First-principles data

| Compound | Space group | Case | Theory | Remark | Result |
|---|---|---|---|---|---|
| HfTi3Bi2P2 | P3m1 | - | LDA | without LO-TO splitting | highest phonon wavenumber at q = 0 (without LO–TO splitting) 423 cm^-1 |
| rhombohedral Zn3CdGeO6 | R3m, No. 160 | cell parameters taken from CdZn3SnO6 | HSE06 | - | calculated lowest direct bandgap 1.208 eV |